Crystal  Symmetry  Theory  Result
HfZr3Pd4Ge4  Cm  DFT (PBEsol)  volume 17 Å³ per atom
Nb4C2SiGe  P-6m2  PET-OMAD-S (machine-learned potential)  bulk modulus 189 GPa